Computed values

## GaAl2As2Sb (space group P3m1, trigonal)
DFT-LDA results
volume: 24.3 Å³ per atom